Simulation summary

- MgNi2O3 (Fm-3m): HSE06 enthalpy of formation -1.93 eV atom⁻¹
- Mn$_{5}$FeCr$_{6}$N$_{12}$ (Cmmm): r2SCAN enthalpy of formation -0.67 eV atom⁻¹
- SrO (P6$_{3}$/mmc): HSE06 enthalpy of formation -2.73 eV atom⁻¹ [lab value: SrO (Fm-3m): formation enthalpy -588.1 kJ/mol]
- LiRuTeO$_{6}$ (P-31c): r2SCAN enthalpy of formation -1.25 eV atom⁻¹
- PbGe$_{2}$O$_{5}$ (P2$_{1}$/c): HSE06 enthalpy of formation -1.55 eV atom⁻¹
- Li$_{5}$Ba$_{6}$Cu$_{5}$MgGe$_{4}$Si$_{2}$S$_{24}$ (P1): r2SCAN enthalpy of formation -1.27 eV atom⁻¹
- Ag$_{3}$Ga$_{3}$W$_{2}$O$_{12}$ (Ia-3d): r2SCAN enthalpy of formation -1.68 eV atom⁻¹
- Hf$_{4}$NbC$_{4}$N (I4/m): r2SCAN enthalpy of formation -1.17 eV atom⁻¹
- Li4SrMg4 (I4/mmm): r2SCAN enthalpy of formation 0.01 eV atom⁻¹
- Ag$_{7}$ZnGa$_{7}$ReTe$_{4}$S$_{12}$ (P1): r2SCAN enthalpy of formation -0.43 eV atom⁻¹
- rucklidgeite (PbBi$_{2}$Te$_{4}$): r2SCAN+rVV10 enthalpy of formation -0.33 eV atom⁻¹ [lab value: formation enthalpy -150 kJ/mol]
- β-Ba$_{3}$Ge$_{4}$: r2SCAN enthalpy of formation -0.69 eV atom⁻¹
- CaIn(OH)S$_{2}$ (R-3m): HSE06+D3 enthalpy of formation -1.50 eV atom⁻¹
- BeZnP$_{4}$ (P4$_{3}$): r2SCAN enthalpy of formation -0.34 eV atom⁻¹
- GdCu$_{8}$Cd$_{3}$GaGe$_{3}$Te$_{4}$Se$_{12}$ (Pm): r2SCAN+rVV10 enthalpy of formation -0.45 eV atom⁻¹
- KMnW$_{2}$O$_{8}$ (P-1): r2SCAN+U enthalpy of formation -2.21 eV atom⁻¹
- CuZn$_{10}$GaS$_{12}$ (Cm): r2SCANh enthalpy of formation -0.96 eV atom⁻¹
- ReSb$_{5}$O$_{12}$(SO$_{4}$)$_{4}$ (P-1): r2SCAN+rVV10 enthalpy of formation -1.40 eV atom⁻¹
- delafossite CoPdO$_{2}$: r2SCAN+U enthalpy of formation -1.00 eV atom⁻¹
- BaLaSe$_{2}$ (R-3m): r2SCAN enthalpy of formation -2.29 eV atom⁻¹
- La6Th2O8Te5 (I4/mmm): r2SCAN enthalpy of formation -3.19 eV atom⁻¹
- HfTiN (Cmmm): r2SCAN enthalpy of formation -1.39 eV atom⁻¹
- V$_{3}$Ge$_{2}$Si$_{4}$ (C222): r2SCAN enthalpy of formation -0.33 eV atom⁻¹
- Ti$_{4}$MoN$_{5}$ (I4/mmm): r2SCAN enthalpy of formation -1.60 eV atom⁻¹
- Ta$_{3}$Sn$_{2}$C$_{2}$ (R-3m): r2SCAN enthalpy of formation -0.36 eV atom⁻¹
- NiTa$_{2}$O$_{6}$ (Pbcn): r2SCAN+U enthalpy of formation -2.79 eV atom⁻¹
- hexagonal Mn$_{3}$Ga: r2SCAN enthalpy of formation -0.15 eV atom⁻¹
- Pd$_{4}$Pt$_{4}$Bi (I4/mmm): r2SCAN enthalpy of formation -0.10 eV atom⁻¹
- Mo$_{2}$GeB$_{2}$ (Pmmn): r2SCAN enthalpy of formation -0.23 eV atom⁻¹
- Sc2VO4 (P-1): r2SCAN enthalpy of formation -3.34 eV atom⁻¹
- AcWN$_{3}$ (R3m): r2SCAN enthalpy of formation -1.20 eV atom⁻¹
- CrCo$_{2}$ (P6$_{3}$/mmc): r2SCAN enthalpy of formation 0.32 eV atom⁻¹